First-principles data

Compound & System & Method & Remark & Result \\
\hline
In$_{2}$O$_{3}$ in the amorphous phase & O atom (neighbours In at 2.12 Å (which has 6 O), In at 2.13 Å (5 O), In at 2.17 Å (6 O), In at 2.17 Å (6 O)), quenched structure 6, no defects & r²SCAN & not checked against measurements; a learned potential made the glass & O 1s XPS binding energy shift (initial-state approximation) referenced to the mean of all O sites in the defect-free film -0.06 eV \\
amorphous Ga-Zn-O with Ga:Zn = 1:1 & O atom (bonded to 2 Ga and 2 Zn; 3.23 Å from the defect) at interstitial H (charge -1; as H on metal; nearest metals Zn at 1.7 Å, Zn at 1.7 Å, Zn at 3.2 Å, Ga at 3.3 Å and Ga at 3.3 Å) & r²SCAN & not checked against measurements; a learned potential made the glass; usually not the lowest form at this charge; without the cell's charged background, about 0.2 eV higher per unit of positive charge; with the core hole its sign may differ & O 1s XPS binding energy shift (initial-state approximation) referenced to the mean of all O sites in the defect-free film 0.41 eV; initial-state oxygen 1s core-electron binding energy minus that of the same atom without the defect 0.05 eV \\
amorphous In-Ga-Zn oxide (In:Ga:Zn = 1:4:1) & O atom (bonded to 2 In and 2 Zn; 2.68 Å from the defect) at interstitial H (charge -1; as a hydroxyl; nearest metals Ga at 2.4 Å, In at 2.4 Å, Ga at 2.5 Å, Zn at 2.6 Å and Ga at 2.7 Å) & r²SCAN & not checked against measurements; a learned potential made the glass; metals trap two of the electrons, and in HSE06 such forms are almost never as stable as charge +1; without the cell's charged background, about 0.2 eV higher per unit of positive charge; with the core hole its sign may differ & O 1s XPS binding energy shift (initial-state approximation) referenced to the mean of all O sites in the defect-free film -0.41 eV; initial-state oxygen 1s core-electron binding energy minus that of the same atom without the defect -0.38 eV \\
amorphous Ga2O3 & O atom (bonded to 3 Ga; 2.72 Å from the defect) at interstitial H (charge -1; as a hydroxyl; nearest metals Ga at 2.4 Å, Ga at 2.4 Å, Ga at 2.6 Å, Ga at 2.6 Å and Ga at 2.6 Å) & r²SCAN & not checked against measurements; a learned potential made the glass; metals trap two of the electrons; includes a lasting rearrangement of the glass; without the cell's charged background, about 0.2 eV higher per unit of positive charge; with the core hole its sign may differ & O 1s XPS binding energy shift (initial-state approximation) referenced to the mean of all O sites in the defect-free film -0.31 eV; initial-state oxygen 1s core-electron binding energy minus that of the same atom without the defect -0.17 eV \\